compound  space group  theory  theoretical E_gap [eV]
YScRh2Te2  P-4m2  evGW0@r2SCAN  0.69